First-principles data

According to r2SCAN+rVV10, C$_{12}$H$_{12}$N$_2$O$_2$S$_2$ (P-1, #2) has an electron band mass of 28.00 m0.
At the r²SCAN level, LaMg$_2$SnN (P4/mmm, #123) shows a Sn 5p electron count per atom (filled states) of 3.5, an occupied Sn 5p band centre relative to E$_F$ of -2.04 eV, a N 2p electron count per atom (filled states) of 4.5 and an occupied N 2p band centre relative to E$_F$ of -3.51 eV.
At the r2SCAN+U+rVV10 level, Cu2(OH)3Cl (P21/m) shows a NN O–H separation of 0.97 angstrom, a NN Cu–O separation of 1.92 angstrom and a NN H–Cl separation of 2.26 angstrom.
At the r2SCAN+U level, Mo$_2$O$_2$(PO$_4$)(P$_2$O$_7$) (P2$_1$/c, #14) shows an electron band mass of 6.80 m0.
According to r²SCAN, AgC$_3$O$_5$N$_5$ (P2$_1$/c, #14) has a N 2p electron count per atom (filled states) of 2.5 and an occupied N 2p band center relative to the valence band maximum of -5.77 eV.
At the r²SCAN level, TiFe$_4$Ga (F-43m, #216) shows a wavelength of the dip in R(λ) of 510 nm and a reflectivity at the dip wavelength of 51 %.
At the r²SCAN level, Ca$_4$Cu$_2$Al$_3$ (C2/m, #12) shows an elastic stiffness constant C$_{44}$ of 28.7 GPa, an elastic stiffness constant C$_{55}$ of 20.8 GPa, an elastic stiffness constant C$_{66}$ of 36.2 GPa, an elastic stiffness constant C$_{15}$ of -3.3 GPa, an elastic stiffness constant C$_{25}$ of -4.2 GPa and an elastic stiffness constant C$_{35}$ of 2.8 GPa.
At the r²SCAN level, BaMgSn (P6$_3$/mmc, #194) shows a formation enthalpy of -0.6 eV per atom.
According to HSE, AlTi$_3$S$_6$ (C2/c, #15) has a maximum absolute local magnetic moment on Ti (atomic-sphere integration) of 0.75 Bohr magnetons.
According to r²SCAN, CaLa$_2$Zn (P4mm, #99) has a magnetisation μ$_{0M}$ of 0.064 T and a spin polarization of the density of states at the Fermi level of -21 %.
According to r²SCAN, CaLa3Ru (P1) has a La 5d electron count per atom (filled states) of 2.2, an occupied La 5d band centre relative to E$_F$ of -1.38 eV, a La 4f electron count per atom (filled states) of 0.1, an occupied La 4f band centre relative to E$_F$ of -1.65 eV, a Ru 4d electron count per atom (filled states) of 7.4 and an occupied Ru 4d band centre relative to E$_F$ of -2.31 eV.
At the r²SCAN level, IrCu$_3$Zn (P2$_1$/m, #11) shows a DOS at E$_F$ with SOC of 0.43 per eV per atom and a cohesive energy including spin-orbit coupling of 3.90 eV per atom.
According to r2SCAN+rVV10, Cs$_2$FeMoS$_4$ (Fddd, #70) has an electron DOS effective mass of 2.8 m0, a conduction band effective density of states N$_c$ at 300 K of 1.2e+20 cm⁻³, an energy separation to the next conduction band of the same spin of 0.00 eV, a separation between the spin-up and spin-down conduction band minima of 0.52 eV, a m$_h$ of 1.5 m0 and a density of states effective mass of holes of 1.8 m0.
According to r²SCAN, Sc4Co3Ag (P4/mmm) has an EFG V$_{zz}$ (Ag) of -6.74 ×10²¹ V/m² and an electric field gradient asymmetry η at the silver nucleus of 0.00.
According to r²SCAN, SrMg$_3$Zn (P2$_1$/m, #11) has a Sr 4d partial density of states at the Fermi level per eV per Sr atom of 0.78 and a Zn 3d partial density of states at the Fermi level per eV per Zn atom of 0.005.
At the r²SCAN level, Ba$_2$Au$_6$InGa (C2/m, #12) shows an imaginary part of the interband dielectric function at 0.5 eV of 77, an imaginary part of the interband dielectric function at 0.75 eV of 47, an imaginary part of the interband dielectric function at 1 eV of 47, an imaginary part of the interband dielectric function at 1.25 eV of 26, an imaginary part of the interband dielectric function at 1.5 eV of 20 and an imaginary part of the interband dielectric function at 2 eV of 15.
At the r²SCAN level, La$_2$RuIrB$_2$N$_2$ (P-4m2, #115) shows a Drude plasma energy ħΩ_p of 4.06 eV, an rms electron group velocity at E$_F$ of 5.32 ×10⁵ m/s, a resistivity–mean free path product (ρλ) of 16.7 ×10⁻¹⁶ Ω m², a lowest plasma frequency ω$_p$ of 2.05 eV, a largest principal plasma frequency of 4.76 eV and a ρλ along the most favorable axis of 12.2 ×10⁻¹⁶ Ω m².
According to r²SCAN, Ca$_2$RhAu (P4/mmm, #123) has a formation enthalpy of -0.6 eV per atom.
At the r²SCAN level, Sc3Pd2Pt (P4/mmm) shows a NN Sc–Pt separation of 2.84 angstrom and a NN Sc–Pd separation of 2.85 angstrom.
At the HSE level, YCo$_2$RhSi$_2$ (Imma, #74) shows a computed energy gap of 0.0 eV.
According to HSE, K$_2$AgF$_5$ (C2/c, #15) has a computed energy gap of 2.3 eV.
According to r²SCAN, CaYPtSi$_3$ (Imm2, #44) has an elastic stiffness constant C$_{11}$ of 107 GPa, an elastic stiffness constant C$_{12}$ of 79.9 GPa, an elastic stiffness constant C$_{13}$ of 70.0 GPa, an elastic stiffness constant C$_{22}$ of 139 GPa, an elastic stiffness constant C$_{23}$ of 76.5 GPa and an elastic stiffness constant C$_{33}$ of 228 GPa.
According to r²SCAN, CaAgZn (Imm2, #44) has a formation enthalpy of -0.3 eV per atom.
According to r²SCAN, Fe2NiAuN (P4/mmm) has a computed band gap with SOC of 0.00 eV.